Computed values

Compound & Symmetry & System & Method & Remark & Result \\
\hline
bare Co(0001) & - & band of the antisymmetric Mo-F stretch of F bonded to two Co and Mo (mixed with the symmetric Co-F stretch of F bonded to two Co and Mo; one mode per cell) at the reacting site after the step MoF6 → MoF5* + F*, 0.8 nm² cell & r²SCAN+rVV10 & such values missed their lab check in r2SCAN+rVV10; the product may have lower forms & harmonic frequency 327 cm⁻¹ \\
(101) surface of α-cristobalite SiO$_2$ with 4.9 Q³ silanols/nm² & - & band of the Si-O stretch of OH bonded to Ru and Si (one mode per cell) at the reacting site after the step O-H* + Ru(EtCp)(dmpd) → O-Ru(EtCp)* + Hdmpd (dmpd = 2,4-dimethylpentadienyl), 1.6 nm² per periodic cell & rev-vdW-DF2 & such values missed their lab check in r2SCAN+rVV10; the product may have lower forms & harmonic frequency 821 cm⁻¹ \\
clean Ir(111) surface & - & band of the antisymmetric Co-C stretch of CH bonded to two C and Co (2 modes per cell) at the reacting site after the step CoCp(CO)2 → Co(C5H5)(CO)* + CO*, 1.0 nm² per periodic cell & PBEsol & such values missed their lab check in r2SCAN+rVV10; the product may have lower forms & harmonic freq. (intensity-weighted avg.) 364 cm⁻¹ \\
a-Si$_3$N$_4$ with NH$_2$ and NH surface densities of 4.3 and 4.3 nm⁻² & - & band of the symmetric N-C stretch of CH3 bonded to N (the lower in wavenumber of 2 such; one mode per cell) at the reacting site after the step N-H* + Hf(NMe2)4 → N-Hf(NMe2)3* + HNMe2, 1.2 nm² per periodic cell & rev-vdW-DF2 & such values missed their lab check in r2SCAN+rVV10; one small patch, and a learned potential made the glass; the product may have lower forms & harmonic frequency 870 cm⁻¹ \\
gallium arsenide & - & complex of an As vacancy and a C dopant on an As site, charge 0, C1 symmetry, local vibrational mode: the 3rd highest of 3, mainly a stretch of Ga-C & r²SCAN & - & harmonic vibrational frequency 514 cm⁻¹; harmonic wavenumber for a supercell of 64 lattice sites with single-k-point sampling 509 cm⁻¹; harmonic vibrational wavenumber after ¹²C → ¹³C isotopic substitution of the defect's C 496 cm⁻¹ \\
hydroxylated hexagonal La$_2$O$_3$(0001) with 10.0 × 10¹⁴ OH per cm² & - & gain peak (mostly the O-H stretch of OH bonded to three La) in the infrared difference spectrum (after less before, reacting groups only, field normal to the surface, 20 cm-1 line width) of the step O-H* + O-HfCl3* → (O)2HfCl2* + HCl (earlier: HfCl4 binds at O-H and loses Cl as HCl), 1.2 nm² per periodic cell & r²SCAN+rVV10 & such values missed their lab check in r2SCAN+rVV10; one of several forms of this termination; the product may have lower forms & harmonic frequency 3806 cm⁻¹ \\
Si(001)-2×1 surface without adsorbates & - & band of the scissor of AsH2 bonded to Si (one mode per cell) at the reacting site after the step AsH3(g) → AsH2* + H* (at the two atoms of one dimer (bare Si and bare Sn)), 2.4 nm² per periodic cell & r²SCAN+rVV10 & the product may have lower forms & harmonic frequency 967 cm⁻¹; harmonic vibrational frequency upon H-to-D isotopic substitution 688 cm⁻¹ \\
hydroxylated MgO(111), with 13.1 bridging OH per nm² & - & gain peak (mostly the antisymmetric deformation of CH3 bonded to N) in the infrared difference spectrum (after less before, reacting groups only, field normal to the surface, 20 cm-1 line width) of the step O-H* + Hf(NMe2)4 → O-Hf(NMe2)3* + HNMe2, 0.9 nm² cell & r²SCAN+rVV10 & such values missed their lab check in r2SCAN+rVV10; the product may have lower forms & harmonic frequency 1507 cm⁻¹ \\
zinc oxide & - & complex of a Na dopant on a Zn site and an Al dopant on a Zn site, charge 0, C1 symmetry, local vibrational mode: the 2nd highest of 7, mainly a stretch of O-Al & PBEsol at r²SCAN's lattice & its lab check passed, but had no case like this & harmonic vibrational frequency 668 cm⁻¹ \\
ordered Hf$_{0.5}$Zr$_{0.5}$O$_2$ & Pc & complex of a W dopant on a Hf site and a Si dopant on a Hf site, polar orthorhombic phase, Hf and Zr in alternate (001) planes, charge +2, C1 symmetry, local vibrational mode: the highest of 3 found about its light atoms & HSE06 at r²SCAN's lattice & its lab check passed, but had no case like this & harmonic wavenumber for a supercell of 96 lattice sites with single-k-point sampling 897 cm⁻¹ \\
amorphous InGaZnO$_4$ with 6.9 OH/nm² & - & band of the twist of CH2 bonded to C and N (mixed with the wag of CH2 bonded to C and N; the higher in wavenumber of 2 such; one mode per cell) at the reacting site before the step O-H* + O-SiH2(NEt2)* → (O)2SiH2* + HNEt2 (earlier: SiH2(NEt2)2 binds at O-H and loses NEt2 as HNEt2), 1.2 nm² per periodic cell & PBEsol & such values missed their lab check in r2SCAN+rVV10; one small patch, and a learned potential made the glass & harmonic frequency 1300 cm⁻¹ \\
hafnon (hafnium silicate) & - & complex of a P dopant on a Si site and a F dopant on an O site, charge -4, C1 symmetry, local vibrational mode: the 3rd highest of 3, mostly of atoms other than the defect's P and F, in a phonon gap & r²SCAN & its lab check passed, but had no case like this; may lie within the host's longitudinal optical band & harmonic vibrational frequency 701 cm⁻¹ \\
hydroxylated α-Al2O3(0001), with 15.3 bridging OH per nm² & - & band of the bend of CH bonded to two C (mixed with the C-C stretch of CH bonded to two C; antisymmetric deformation of CH3 bonded to C; the highest in wavenumber of 7 such; one mode per cell) at the reacting site after the step O-H* + Hf(MeCp)2Me(OMe) → O-Hf(MeCp)2(OMe)* + CH4, 1.4 nm² cell & r²SCAN+rVV10 & such values missed their lab check in r2SCAN+rVV10; the product may have lower forms & harmonic frequency 1422 cm⁻¹ \\
amorphous HfO$_2$ with 6.7 OH/nm² & - & band of the O-H stretch of hydrogen-bonded OH bonded to two Hf (the lower in wavenumber of 2 such; one mode per cell) at the reacting site after the step O-H* + O-HfCl3* → (O)2HfCl2* + HCl (earlier: HfCl4 binds at O-H and loses Cl as HCl), 1.2 nm² per periodic cell & r²SCAN+rVV10 & such values missed their lab check in r2SCAN+rVV10; one small patch, and a learned potential made the glass; the product may have lower forms & harmonic frequency 3561 cm⁻¹; harmonic vibrational frequency upon H-to-D isotopic substitution 2594 cm⁻¹ \\
gallium nitride & - & complex of a Ga vacancy and a B dopant on a Ga site, charge -1, C1 symmetry, local vibrational mode: the 3rd highest of 6 found about its light atoms, in a phonon gap & r²SCAN & its lab check passed, but had no case like this & harmonic vibrational frequency 484 cm⁻¹; ω$_{harm}$ (defect B: ¹¹B → ¹⁰B) 487 cm⁻¹ \\
molybdenite (molybdenum disulfide) & P6$_3$/mmc & complex of H at an interstitial site and a Ti dopant on a Mo site, 2H polytype, at the measured lattice, charge -1, Cs symmetry, local vibrational mode: the 2nd highest of 3, a bend or wag of H across its bond to S & RPBE & the structure may be metastable in r2SCAN & harmonic vibrational frequency 562 cm⁻¹ \\
bixbyite In2O3 & Ia-3 & Mo on In's site next to interstitial O, charge +1, C1 symmetry, local vibrational mode: the 2nd highest of 6 & PBEsol at r²SCAN's lattice & its lab check passed, but had no case like this & harmonic vibrational frequency 700 cm⁻¹ \\
zinc-blende InP & F-43m & P on In's site next to P on In's site, charge 0, C1 symmetry, local vibrational mode: the 11th highest of 15 found about its light atoms, in a phonon gap & r²SCAN & its lab check passed, but had no case like this; further local modes may be missing & harmonic vibrational frequency 232 cm⁻¹ \\
bare Ru(0001) & - & band of the skeletal bend at CH bonded to two C and Ru (mixed with the bend of CH bonded to two C and Ru; the highest in wavenumber of 4 such; 2 modes per cell) at the reacting site after the step RuCp2 → C10H9Ru* + H* (RuCp2 dissociates at a C-H bond of a ring), 1.0 nm² cell & rev-vdW-DF2 & such values missed their lab check in r2SCAN+rVV10; the product may have lower forms & harmonic freq. (intensity-weighted avg.) 815 cm⁻¹ \\
4H-silicon carbide & P6$_3$mc & complex of a P dopant on a Si site and a N dopant on a C site, 4H polytype, charge 0, Cs symmetry, local vibrational mode: the highest of 3, mostly of atoms other than the defect's P and N, in a phonon gap & PBEsol at r²SCAN's lattice & its lab check passed, but had no case like this & harmonic vibrational frequency 692 cm⁻¹ \\
Ge(111), with one H on each top Ge atom & - & band of the rock of CH3 bonded to N (mixed with the antisymmetric deformation of CH3 bonded to N; the highest in wavenumber of 3 such; 3 modes per cell) at the reacting site after the step Ge-H* + Hf(NMe2)4 → Ge-Hf(NMe2)3* + HNMe2, 1.2 nm² cell & rev-vdW-DF2 & the product may have lower forms & harmonic freq. (intensity-weighted avg.) 1246 cm⁻¹ \\
zinc-blende AlAs & F-43m & Si on Al's site next to interstitial H, charge 0, C3v symmetry, local vibrational mode: the 2nd highest of 2, a bend or wag of H across its bond to Si, 2-fold degenerate & RPBE at r²SCAN's lattice & - & harmonic wavenumber for a supercell of 64 lattice sites with single-k-point sampling 856 cm⁻¹ \\
cubic yttrium oxide & - & complex of an O self-interstitial and a Hf dopant on an Y site, charge -2, C1 symmetry, local vibrational mode: the 2nd highest of 3 & PBEsol at r²SCAN's lattice & its lab check passed, but had no case like this; may lie within the host's longitudinal optical band & harmonic vibrational frequency 616 cm⁻¹ \\
zinc-blende ZnS(110), with one H2S for each top Zn, a third of them split into SH and H & - & band of the rock of SH2 bonded to Zn (mixed with the wag of SH2 bonded to Zn; the higher in wavenumber of 2 such; one mode per cell) at the reacting site before the step S-H* + HfCl4 → S-HfCl3* + HCl, 1.2 nm² cell & PBEsol & - & harmonic frequency 698 cm⁻¹ \\
clean Mo(110) surface & - & band of the rock of CH3 bonded to three Mo (mixed with the torsion of CH3 bonded to three Mo; the lower in wavenumber of 2 such; one mode per cell) at the reacting site before the step Me* + H* → CH4 (earlier: CH4 dissociates at a bond to H), 1.1 nm² per periodic cell & rev-vdW-DF2 & such values missed their lab check in r2SCAN+rVV10 & harmonic frequency 439 cm⁻¹ \\